CaY₂Ag₂O₅ (P2₁/c) | DFT (r2SCAN) | calculated least direct gap: 3.07 eV
BiNi₂TiO₆ (P2₁2₁2₁) | r²SCAN+U+rVV10 | calculated least direct gap: 0.57 eV
Be₂AlGe₂N₅ (P2₁) | DFT (r2SCAN) | calculated least direct gap: 4.22 eV
pyrochlore ferric fluoride | r²SCAN+U | calculated least direct gap: 3.60 eV
AuGeSe₃ (Pbcn) | r²SCAN+rVV10 | calculated least direct gap: 1.13 eV
CaMnBeAs2 (P3m1) | hybrid DFT (HSE06) | calculated least direct gap: 1.46 eV
Be₇Si₂O₁₁ (P2₁) | hybrid DFT (HSE06) | calculated least direct gap: 8.06 eV
Ti₂RuO₇ (P4₂/mnm) | r²SCAN+rVV10 | calculated least direct gap: 0.63 eV